DFT results

monoclinic K3H2I3 (C2/m) / r²SCAN+rVV10 / volume: 36.7 Å³ per atom
orthorhombic La2PdSi3 (Fmmm) / DFT (r2SCAN) / volume: 22.1 Å³ per atom
orthorhombic V3Ir5 (Cmmm) / DFT (r2SCAN) / volume: 13.8 Å³ per atom
YCoGa3 (Pm-3m) / DFT (r2SCAN) / volume: 16.6 Å³ per atom